At the PBEsol level, fluorite-type SnO2 shows an E − E_rutile of 225.4 meV atom⁻¹.